{"formula": "tetragonal W3GeSi5", "sg": "#107", "case": "(110) face, 4.6 Å thick film", "xc": "DFT-HSE06", "average DOS within approximately ±0.2 eV of the Fermi level [states/eV per atom]": 0.551}
{"formula": "orthorhombic Ba3CaMg", "sg": "#63", "xc": "r2SCAN+SOC", "average DOS within approximately ±0.2 eV of the Fermi level [states/eV per atom]": 1.438}